Computed values

Tl2SeBr2Cl4 in I4/m by r2SCAN+rVV10 -> elastic constant C11 40.4 GPa, elastic constant C12 10.2 GPa, elastic constant C13 18.2 GPa, elastic constant C33 29.3 GPa, elastic constant C44 11.2 GPa, elastic constant C66 6.2 GPa
Mg3Ta6O11 in P-3m1 by DFT (r2SCAN) -> elastic constant C11 363 GPa, elastic constant C12 137 GPa, elastic constant C13 122 GPa, elastic constant C33 351 GPa, elastic constant C44 83.9 GPa, elastic constant C14 5.7 GPa
LaMg4Zn in P-62m by DFT (r2SCAN) -> elastic constant C11 64.3 GPa, elastic constant C12 32.2 GPa, elastic constant C13 30.3 GPa, elastic constant C33 82.2 GPa, elastic constant C44 42.2 GPa
FeIr2 in C2/m by DFT (r2SCAN) -> elastic constant C11 478 GPa, elastic constant C12 179 GPa, elastic constant C13 184 GPa, elastic constant C22 503 GPa, elastic constant C23 179 GPa, elastic constant C33 448 GPa
Hf4ZrRh in P4/mmm by DFT (r2SCAN) -> elastic constant C11 203 GPa, elastic constant C12 75.1 GPa, elastic constant C13 96.8 GPa, elastic constant C33 142 GPa, elastic constant C44 64.1 GPa, elastic constant C66 49.0 GPa
BaLa2MgRu in P4/mmm by DFT (r2SCAN) -> elastic constant C11 83.8 GPa, elastic constant C12 34.7 GPa, elastic constant C13 15.5 GPa, elastic constant C33 56.1 GPa, elastic constant C44 13.3 GPa, elastic constant C66 21.4 GPa
BaInGe in P63/mmc by DFT (r2SCAN) -> elastic constant C11 83.6 GPa, elastic constant C12 24.8 GPa, elastic constant C13 25.5 GPa, elastic constant C33 49.3 GPa, elastic constant C44 33.3 GPa
FeNi4Rh in Amm2 by DFT (r2SCAN) -> elastic constant C11 394 GPa, elastic constant C12 137 GPa, elastic constant C13 134 GPa, elastic constant C22 353 GPa, elastic constant C23 173 GPa, elastic constant C33 347 GPa